- an As vacancy near the interface of Al2O3 on cation-terminated In0.5Ga0.5As(001), 1.9 Å into the In0.5Ga0.5As from interface 2, the lower cation-terminated (001) face of In0.5Ga0.5As against Al2O3, at a site bonded to 2 Ga + 2 In, Fermi level at the VBM of In0.5Ga0.5As, against grey As: HSE (remark: one site in one model; the defect moves or rebonds away from this site; includes a wider rearrangement of the stack; not checked against measurements) formation energy (charge -3) 5.50 eV
- hydroxylated anatase TiO2(001), with 4.7 terminal OH per nm², after adsorbing 3.1 HF per nm², 1.28 nm² cell: HSE06//r2SCAN+rVV10 shift of the vacuum level from the unmodified surface (against the potential deep in the slab) -0.14 eV
- m-HfO2 (111) slab in vacuum (P21/c, 5 cation layers), 49 Å² surface cell, 1 × (one O swapped for 2 Cl) on each of the top and bottom faces: one-shot HSE06 on r2SCAN+rVV10 orbitals and geometries (remark: this method missed its lab check; the k-mesh can miss a band edge) ionisation energy (from the bulk band edge, mean of both faces) 9.09 eV
- bond-breaking step that turns adsorbed Al(C2H5)Cl2 into adsorbed Al(C2H5)Cl plus chlorine adatom on Al/Sc-terminated Al3Sc(111): optB88-vdW//rev-vdW-DF2 (remark: the same calculation in rev-vdW-DF2 missed its lab check) activation barrier from the adsorbed reactant 0.09 eV, energy of the transition state relative to the gas-phase reactant -1.77 eV
- gaseous MoSCl3, name: trichlorosulfidomolybdenum: binary-encounter-Bethe (BEB) theory on Hartree-Fock orbitals with an ωB97M-V threshold (remark: not checked against measurements; Hartree-Fock's electronic state may differ from DFT's) total electron-impact ionization cross section at 10 eV 0.122 Å², total electron-impact ionization cross section at 12 eV 0.316 Å², total electron-impact ionization cross section at 15 eV 1.73 Å², total electron-impact ionization cross section at 20 eV 5.77 Å², total electron-impact ionization cross section at 30 eV 11.0 Å², total electron-impact ionization cross section at 50 eV 15.1 Å²
- gaseous Sn(SiMe3)Cl3: PBE0-D3(BJ) dipole moment 6.23 D, HOMO energy -7.99 eV, calculated HOMO-LUMO gap 6.37 eV, zero-point energy 302.2 kJ/mol, standard entropy at 298 K 513 J/(mol K), harmonic wavenumber of the strongest infrared band 859 cm-1
- F⁻-promoted Si–O bond hydrolysis of the SiO2 cluster model SiF3-OSiH3 in water, extra explicit waters: 3, etchant: 1 M, mechanism: associative: B3LYP-D4/C-PCM (remark: this method missed its lab check) Gibbs energy rise at 25 °C (between the two points that set ωB97M-V's barrier) 46.8 kJ/mol
- hexagonal gallium(III) nitride, vacancy–oxygen complex (V_Ga–O_N), charge -1, spin 1/2, about C1 symmetry, nucleus: Ga with 4 N at 1.92 to 1.95 Å, 1.93 Å from the atom with the most spin: PBEsol on HSE06 geometries (remark: the isotropic part lacks core polarization) isotropic ⁶⁹Ga hyperfine coupling a -72.1 MHz, axial ⁶⁹Ga hyperfine coupling b (A∥ = a + 2b) 3.15 MHz
- α-gallia, carbon on the gallium site (C_Ga), 1×10²⁰ cm⁻³ defects in the +1 charge state, C displaced from the lattice site on relaxation, without phonon–carrier scattering: r2SCAN + T-matrix and Boltzmann transport (remark: this method missed its lab check on dopants that give free carriers; the defect's scattering is probably a little low) mean phonon-defect scattering rate from the force-constant change alone (1.5 THz) 5.3 ns⁻¹, mean phonon-defect scattering rate from the force-constant change alone (2 THz) 17 ns⁻¹, mean phonon-defect scattering rate from the force-constant change alone (3 THz) 100 ns⁻¹, mean phonon-defect scattering rate from the force-constant change alone (4 THz) 150 ns⁻¹, mean phonon-defect scattering rate from the force-constant change alone (6 THz) 150 ns⁻¹, mean phonon-defect scattering rate from the force-constant change alone (8 THz) 180 ns⁻¹
- amorphous In-Ga-Zn-O (In:Ga:Zn = 1:2:1), Zn atom (bonded to 4 O; 3.26 Å from the defect) at interstitial H (charge -1; as H on metal; nearest metals Ga at 1.5 Å, Ga at 2.7 Å, In at 2.8 Å, Ga at 3.0 Å and Ga at 3.0 Å): r²SCAN (remark: such values missed their lab check; a learned potential made the glass; usually not the lowest form at this charge; includes a lasting rearrangement of the glass) quadrupole coupling C_Q of ⁶⁷Zn 9.6 MHz, field-gradient asymmetry η 0.78
- amorphous InGaZnO4, Zn atom (bonded to 3 O and 1 H; to 4 O without the defect; 1.88 Å from the defect) at an O vacancy holding one H (charge +1; as H on metal; the missing O was bonded to 1 In, 2 Ga and 1 Zn; nearest metals Ga at 1.9 Å, Zn at 2.1 Å, In at 2.3 Å, Ga at 2.5 Å and Ga at 2.9 Å): LAK on r2SCAN geometries (remark: such values missed their lab check; a learned potential made the glass) quadrupole coupling C_Q of ⁶⁷Zn 31.1 MHz
- hydrogenated amorphous SiCN with 39 atomic percent hydrogen (simulated as Si36N22C28H54), reaction Si-CH3 + HF → Si-F + CH4 of one molecule with one Si-CH3 bond, saddle-point configuration for scission of one 1.87 Å bond selected as typical, 2 N and 2 C on the attacked Si, 3 H and 1 Si on the outgoing C, whose other bonds start at 107°, 111° and 115° to it: r2SCAN+rVV10 (remark: the glass is a bond-switching model) Bader charge of the attacked Si 2.90 e, Bader charge of the leaving C -0.61 e, Bader charge of the molecule's F -0.79 e, Bader charge of the transferred H 0.45 e
- H-passivated Si(111) surface with one H per top-layer Si, ordered monolayer of the alkene C4H8 (Si-H* + R-CH=CH2 → Si-CH2CH2R*, R = ethyl): optB88-vdW on rev-vdW-DF2 geometries (remark: not checked against measurements; a small difference, which magnifies errors) reaction energy per added molecule (on going from 3.13 to 3.91 per nm², negative if favourable) -1.8 eV, reaction energy per added molecule (on going from 3.91 to 5.21 per nm², negative if favourable) -0.6 eV
- breakdown of W(C2H5)Cl4 already adsorbed on tungsten (110) into WCl4* and C2H5*: r2SCAN+rVV10//rev-vdW-DF2 (remark: the same calculation in rev-vdW-DF2 missed its lab check; only an estimate, as no saddle converged) activation barrier from the adsorbed reactant 0.30 eV
- gas-phase reaction W(NtBu)2(NMe2)2 + HF → W(NtBu)2F(NMe2) + HNMe2: ωB97M(2)//PBE0-D3(BJ) (remark: not checked against measurements) reaction enthalpy at 298 K -47.0 kJ/mol
- Y5Ru2 (C2/c), r2SCAN-relaxed structure, b < c < a: r²SCAN mean Fermi velocity 2.24 ×10⁵ m/s